With rev-vdW-DF2, we obtain for cubic BiAlSr2O6 (space group Fm-3m) (at 6 GPa) (remark: doubtful) a harmonic average of the effective mass of holes over crystal directions of 0.958 m₀.

Calculations on cubic MnTiCa2O6 (space group Fm-3m) with PBEsol (remark: not the ground state; doubtful) yield a harmonic average of the effective mass of holes over crystal directions of 2.578 m₀.

With r2SCAN+D3(BJ), we obtain for monoclinic InPS2Te2 (space group C2) a harmonic average of the effective mass of holes over crystal directions of 0.645 m₀.

Calculations on 4H-SiC with revPBE yield a harmonic average of the effective mass of holes over crystal directions of 0.620 m₀. When it is measured, the hole mass is 1 m_e (4H, density-of-states).

Calculations on monoclinic PbGe2SiO8 (space group C2) (uniaxially strained by +0.5% along [100]) with PBE (remark: doubtful) yield a harmonic average of the effective mass of holes over crystal directions of 4.427 m₀.

With LDA, we obtain for tetragonal AlB3N4 (space group P-4m2) (remark: doubtful) a harmonic average of the effective mass of holes over crystal directions of 0.887 m₀.

Calculations on orthorhombic Pb2AsNbO6 (space group Pmm2) with mBJ yield a harmonic average of the effective mass of holes over crystal directions of 0.288 m₀.

Calculations on trigonal ScAl2N3 (space group P3m1) (uniaxially strained by +4.5% along [1-100]) with PBEsol (remark: doubtful) yield a harmonic average of the effective mass of holes over crystal directions of 2.351 m₀.

With LDA, we obtain for hexagonal GaInO3 (space group P63/mmc) ((0001) in-plane biaxial strain of +1.6%) a harmonic average of the effective mass of holes over crystal directions of 1.518 m₀, an E(ε) − E(0) of 5.509 meV atom⁻¹ and an average in-plane stress (tensile positive) of 4.763 GPa.

With PBEsol, we obtain for K2NbBiO6 (space group R3) (remark: doubtful) a harmonic average of the effective mass of holes over crystal directions of 5.715 m₀.

With PBEsol+SOC, we obtain for tetragonal Sn2LaKO6 (space group P4/mmm) ((110) biaxial strain, ε∥ = +2%, ε⊥ = 0) (remark: doubtful) a harmonic average of the effective mass of holes over crystal directions of 1.756 m₀.

Calculations on Li6MgO4 (space group P63mc) with PBE+D3(BJ) yield a harmonic average of the effective mass of holes over crystal directions of 1.484 m₀.